CH3CHO on the Ni/Si-terminated (111) surface of NiSi / r²SCAN+rVV10//rev-vdW-DF2 (remark: the same calculation in rev-vdW-DF2 missed its lab check) / chemisorption or physisorption energy (negative if bound) -2.28 eV / formation energy referenced to gas-phase CH4, H2O and H2 0.59 eV
monoclinic HfO2 in P21/c, C on O's site next to Mg on Hf's site, in its lowest form at each charge / r2SCAN (remark: not checked against measurements) / relaxation volume of the defect with charge 0 2.7 Å^3
native oxide of tungsten, modeled as amorphous WO3 with 4.1 OH per nm², bis(dimethylamino)dimethylsilane adsorbed, supercell area 1.46 nm², p_gas = 10 Pa / transition-state theory on r²SCAN+rVV10 (remark: not checked against measurements; one patch of a glass that a learned potential made) / log10 of the fractional coverage of physisorbed or chemisorbed intact molecules in equilibrium with the gas at 250 °C, not counting reactions -6.3
the reaction CH3CH2CH2* → CH3CH2CH* + H* on Si-terminated NiSi2(111) / rev-vdW-DF2 (remark: this method missed its lab check) / barrier height from the adsorbed reactant to the transition state 1.76 eV